Simulation summary

Calculations on a (001)-oriented surface of Al3Fe (P4_2/mnm) (non-spin-polarized) with r²SCAN (remark: may be polar) yield a surface energy of 2.06 J/m².
Calculations on Na2MgSiO4 (Pc) with r²SCAN yield a hole self-trapping energy of 0.83 eV and a depth of the self-trapped hole's level of 2.15 eV.